Calculated properties

Q: What does MS-B86bl give for BiMnO₃ (No. 160)?
A: The near-Fermi-level density of states (DOS, window half-width ≈ 0.2 eV) is 0.122 states/eV per atom, the spin polarization ratio near the Fermi energy is 100 % and the maximum atom-resolved spin moment is 3.768 μB.
Experiment gives BiMnO3 (monoclinic perovskite, C2) an ordered moment of 3.2 μB (for Mn, 20 K, neutron powder diffraction).